DFT results

r2SCAN gives Rb4W4O13 (P4/mmm) a volume of 14 Å³ per atom. r2SCAN gives TlY(C2O4)2·4H2O (I41/a) a formation energy of -1.4 eV per atom. r2SCAN gives KO4PSr (Pnma) a formation energy of -2.9 eV per atom. r2SCAN gives LiAc2CuO2Se2 (P-4m2) a density of 7.49 g/cm³, an energy above competing phases of -8 meV/atom and a cohesive energy of 5.36 eV/atom. r2SCAN predicts that Al4PtRu3 (Pmmm) has a shear modulus of 120 GPa and a Young's modulus of 305 GPa. r²SCAN+rVV10 predicts that B6CsHf12S24Sc16 (P2/m) has a formation energy of -1.8 eV per atom. RPBE gives Rh2TeZn(112) (I4/mmm) an adsorption energy of H by RPBE of -0.14 eV, an adsorption energy of OOH by RPBE of 3.59 eV and an adsorption energy of H less that of OOH by RPBE of -3.73 eV. G₀W₀@r²SCAN predicts that P3S6Tm6Y (P-31m) (against: TiO2) (remark: 4f levels left out) has a calculated band gap by G0W0 of 1.48 eV.